Simulation summary

With r2SCAN, we obtain for TaC (space group Fm-3m) (in tension along [100], other stresses relaxed) (remark: past the first instability in r2SCAN) a separation of the tantalum–carbon neighbours most extended by the load at 5% applied tensile strain of 2.342 Å.